Simulation summary

VP4 in C2/c by r²SCAN → D_calc 3.51 g/cc, atomisation energy per atom 4.09 eV per atom
AcSbTe in Pnma, orthorhombic by r²SCAN → E_f -1.5 eV per atom
LuFe3B2 in P6/mmm, hexagonal by GGA-PBE → D_calc 9.16 g/cc, decomposition energy ΔEd (compound minus competing phases) 12 meV/atom, atomisation energy per atom 5.63 eV per atom, N(EF) 0.85 per eV per atom
LaLuTe3 in Cmcm, orthorhombic, start: r²SCAN by G0W0@r²SCAN → min. Eg^dir (G0W0, r2SCAN start) 1.43 eV, energy difference between the lowest direct and fundamental quasiparticle gaps (G₀W₀, r²SCAN starting point) 0.36 eV
Mg(OH)2·H2O in P1, triclinic by r²SCAN+D3 → average volume per atom 8 Å³ per atom
Cs2NaTaS4 in Fddd, orthorhombic by HSE → total magnetic moment per atom 0.0 Bohr magnetons per atom
Li2MgGe in Fm-3m, cubic by GGA-PBE → total magnetic moment per atom 0.0 Bohr magnetons per atom
rhodium(III) oxide hydroxide in Pmn21, orthorhombic by r²SCAN → D_calc 6.85 g/cc, decomposition energy ΔEd (compound minus competing phases) -70 meV/atom
Cd3Hf2O7 in Cmc21, orthorhombic by HSE → calculated minimum direct band gap 3.47 eV, calculated energy gap including spin-orbit interaction 3.47 eV, D_calc 8.62 g/cc, decomposition energy ΔEd (compound minus competing phases) 18 meV/atom
YRuIrB2 in F222, orthorhombic by GGA-PBE → total magnetic moment per atom 0.0 Bohr magnetons per atom
Bi2Th3O7Se2 in P-3m1, trigonal by r²SCAN+rVV10 → E_f -3.0 eV per atom
Cu2Mn3F10 in P-1, triclinic by r²SCAN+U → D_calc 4.26 g/cc, decomposition energy ΔEd (compound minus competing phases) 18 meV/atom